According to vdW-DF-C09, the (110) facet of AgCuAu2Sn2 [Cmme, no. 67] (8.0 Å thick) (remark: doubtful: it includes the strain energy of another functional's geometry) has a surface formation energy of 1.05 J m⁻².
According to PET-OMAD-S (machine-learned potential), the (010) facet of VWAsP [Pmn21, no. 31] (11.4 Å thick) has a surface formation energy of 2.14 J m⁻².
At the PET-OMat-S (machine-learned potential) level, the (101) surface of Ca4PtAu [P4/mmm] (16.2 Å film) shows a surface formation energy of 0.40 J m⁻².
At the LDA level, the (110) facet of wolframite-type ScTaO4 (11.0 Å thick) (remark: doubtful: it includes the strain energy of another functional's geometry) shows a surface formation energy of 1.72 J m⁻².
According to LDA, the (001) surface of NaIn2I3 [Immm] (7.2 Å film) has a surface formation energy of 0.26 J m⁻².
According to PET-OMat-S (machine-learned potential), the (110) facet of CrIrGa2 [Fm-3m, no. 225] (8.5 Å thick) has a surface formation energy of 1.01 J m⁻².
According to r2SCAN+SOC, the (10-10) facet of Rb2NaIrBr6 [P-3m1, no. 164] (6.4 Å thick) has a surface formation energy of 0.11 J m⁻².
According to PBEsol, the (001) facet of Ti2MoGe2Si4 [C222, no. 21] (19.6 Å thick) has a surface formation energy of 2.23 J m⁻².
At the PBEsol level, the (010) facet of In3Ga2AsSb4 [Cm, no. 8] (4.4 Å thick) shows a surface formation energy of 0.42 J m⁻².
According to r2SCAN, the (11-20) facet of Ba2H3I [P-3m1, no. 164] (4.4 Å thick) has a surface formation energy of 0.38 J m⁻².
At the PET-OMAD-S (machine-learned potential) level, the (001) facet of Ag2Zn8Ga [C2/m, no. 12] (6.3 Å thick) shows a surface formation energy of 1.12 J m⁻².
According to TM, the (110) facet of PdAgZn2 [Fm-3m, no. 225] (4.3 Å thick) (remark: doubtful: it includes the strain energy of another functional's geometry) has a surface formation energy of 1.40 J m⁻².
According to HSE12s, the (101) facet of CoPd4Al5 [P4/mmm, no. 123] (11.6 Å thick) (remark: doubtful: it includes the strain energy of another functional's geometry) has a surface formation energy of 1.97 J m⁻².
According to vdW-DF3-opt2, the (110) facet of Sc3Ru2Ni [P4/mmm, no. 123] (6.7 Å thick) (remark: doubtful: it includes the strain energy of another functional's geometry) has a surface formation energy of 2.11 J m⁻².
According to r2SCAN+SOC, the (11-20) facet of AcTlSe2 [R-3m, no. 166] (11.3 Å thick) (remark: doubtful: it includes the strain energy of another functional's geometry) has a surface formation energy of 0.62 J m⁻².
At the LDA level, the (11-20) facet of BaGaGeH [P3m1, no. 156] (8.6 Å thick) (remark: doubtful: it includes the strain energy of another functional's geometry) shows a surface formation energy of 0.93 J m⁻².